ScIn3Te4 (I-42m), (100) facet, thickness t = 4.1 Å | PBE (remark: doubtful: it includes the strain energy of another functional's geometry) | surface formation energy: 0.09 J/m2